Calculated properties

HfO2 in P2_1/c, diffusion of interstitial Ag, monoclinic, q = +1 by DFT-HSE06 → migration barrier (in all three dimensions) 2.56 eV
CsI, V_I migration, CsCl-type, q = +1 by RPA+ on r2SCAN's orbitals (remark: not checked against measurements) → migration barrier (one hop, over the shortest distance, 4.62 Å) 0.33 eV
BaRhIn4 in Pmma, Ba migration by the vacancy mechanism, path: the easiest by r2SCAN on a learned potential's paths → migration barrier 1.79 eV
SiC, Al migration by the interstitial mechanism, 4H, charge +3 by DFT-HSE06 (remark: this method missed its lab check) → migration barrier (within the (0 0 1) plane) 2.42 eV
La2O3, diffusion of interstitial Cu, hexagonal, q = +1 by DFT-HSE06 (remark: this method missed its lab check) → migration barrier (within the (0 0 1) plane) 0.30 eV
GeO2 in P42/mnm, W migration by the vacancy mechanism, rutile, on Ge's site, paired with a vacancy of Ge, charge -2 by DFT-r2SCAN → migration barrier (along [0 0 1]) 4.57 eV, top of the highest hop in which the guest moves 4.07 eV, upper bound on the migration barrier (in all three dimensions) 5.68 eV
ScNbO4 in C2/m, V_Sc migration, ion charge: 3, path: the easiest by HSE06 on a learned potential's paths → migration barrier 1.83 eV
ZnTe in F-43m, Ti migration by the vacancy mechanism, zinc-blende, on Zn's site, paired with a vacancy of Zn, charge 0 by DFT-HSE06 → migration barrier (in all three dimensions) 1.19 eV, top of the highest hop in which the guest moves 1.01 eV